Computed values

Q: What does SCAN give for ordered MnSe0.5Te0.5 in P-6m2?
A: The largest spin moment on one atom is 4.244 μB.

Task: estimate the PBEsol result for L12 NaPb3 (remark: without LO-TO splitting).
Answer: top optical phonon 146 cm-1

Q: What does r²SCAN give for Cd3Ga2Ge3C2 in P-6m2 (at 3 GPa)?
A: The volume is 18.4 Å³/atom.

Q: What does PBE give for HfSnSi2O8 in P2?
A: The calculated smallest direct gap is 3.315 eV.

Task: estimate the MACE-MPA-0 (machine-learned potential) result for BaCaHfTiO6 in I-4 (-1.5% (001) biaxial strain).
Answer: volume 12.9 Å³/atom

Q: What does LDA give for WReSe2Te2 in P3m1?
A: The density of states within about 0.2 eV of the Fermi level is 0.603 states/eV per atom.

Q: What does PET-OMAD-S (machine-learned potential) give for ordered AlP0.5As0.5 in R3m?
A: The shear modulus (Hill average) is 38.53 GPa, the Young's modulus (Hill average) is 98.83 GPa, the elastic constant C11 is 136.4 GPa, the elastic constant C12 is 51.09 GPa, the elastic constant C13 is 41.27 GPa and the elastic constant C33 is 141.9 GPa.

Q: What does LDA (VWN)+SOC give for RhPtCuAl in F-43m?
A: The density of states within about 0.2 eV of the Fermi level is 0.691 states/eV per atom and the mean Fermi velocity is 3.720 10⁵ m/s.